[r²SCAN] Fe2TiAl [Fm-3m], (311) surface: electron work function = 3.70 eV